First-principles data

| compound | symmetry | case | functional | calculated band gap [eV] | experiment |
|---|---|---|---|---|---|
| hexagonal magnesium monosulfide | P63mc | (0001)-plane biaxial strain: +2.4% | HSE06@PBE | 4.30 | - |
| SiO2 | C2 | +2.4% shear strain between [100] and [010] | PBE0@PBE | 8.31 | unstrained SiO2 (phase not stated): band gap 9.0 eV (indirect) |